Simulation summary

alpha-quartz SiO₂, S_O–V_Si, charge +2, atom: O with 1 S at 1.57 Å and 1 Si at 1.71 Å, 1.5 Å from the defect; r2SCAN; net Bader charge on O in the ground state: -1.39 e; Δq_Bader(O) relative to the pristine bulk: 0.23 e